Cd3MgS2Te2 [R3m] was studied in r2SCAN meta-GGA (remark: without LO-TO splitting), where its highest phonon wavenumber at q = 0 (without LO–TO splitting) equals 363 cm⁻¹.
Within DFT (PBEsol), SrRu2S4O2 [No. 5] (+1% biaxial strain in the (001) plane) (remark: without LO-TO splitting) is found to have a highest phonon wavenumber at q = 0 (without LO–TO splitting) of 550 cm⁻¹.
HgCd3Te4 [Amm2] (on the lattice of HgZn3Te4) was studied in r2SCAN meta-GGA (remark: without LO-TO splitting), where its highest phonon wavenumber at q = 0 (without LO–TO splitting) equals 198 cm⁻¹.
Pb3SnO [Pm-3m] was studied in DFT-LDA (remark: without LO-TO splitting), where its highest phonon wavenumber at q = 0 (without LO–TO splitting) equals 111 cm⁻¹.
Hf2SnPtSe8 [P2/m] (-2.4% uniaxial strain along [100]) was studied in r2SCAN+D3(BJ) (remark: without LO-TO splitting), where its highest phonon wavenumber at q = 0 (without LO–TO splitting) equals 251 cm⁻¹.
Within DFT (PBEsol), In2Al2P3As [R3m] (remark: without LO-TO splitting) is found to have a highest phonon wavenumber at q = 0 (without LO–TO splitting) of 432 cm⁻¹.
NiAs-type MgTe (+3% shear strain between [1-100] and [11-20]) was studied in r2SCAN meta-GGA (remark: without LO-TO splitting), where its highest phonon wavenumber at q = 0 (without LO–TO splitting) equals 308 cm⁻¹.
intermetallic EuScZn4 [No. 47] was studied in DFT (PBEsol) (remark: without LO-TO splitting), where its highest phonon wavenumber at q = 0 (without LO–TO splitting) equals 221 cm⁻¹.
Within r2SCAN meta-GGA, SnSi3 [P-3m1] (at 4.5 GPa) (remark: without LO-TO splitting) is found to have a highest phonon wavenumber at q = 0 (without LO–TO splitting) of 502 cm⁻¹.
Within HSE06 hybrid DFT, intermetallic RhNi3 [No. 139] (on the lattice of CoNi3) (remark: doubtful: the run may have ended in a false, metastable or unconverged electronic or spin state; without LO-TO splitting) is found to have a highest phonon wavenumber at q = 0 (without LO–TO splitting) of 322 cm⁻¹.
Within r2SCAN meta-GGA, intermetallic RuCd2 [No. 123] (on the lattice of RuIn2) (remark: without LO-TO splitting) is found to have a highest phonon wavenumber at q = 0 (without LO–TO splitting) of 230 cm⁻¹.
lanthanum nickel copper carbide (La2NiCuC) [No. 123] was studied in HISS (remark: without LO-TO splitting), where its highest phonon wavenumber at q = 0 (without LO–TO splitting) equals 747 cm⁻¹.